DFT results

Formula	Space group	Functional	Remark	net spin moment [μB per atom]
cubic Nd2O3	-	r²SCANh	4f moments left out	0.00
Mg30MnCrO32	P4/mmm	r²SCAN+U	the magnetic order is undecided	0.14
AgCuCdSiTe4	No. 82	HSE06+D3	-	0.00
Sc3Al5O12	No. 230	r²SCANh	-	0.00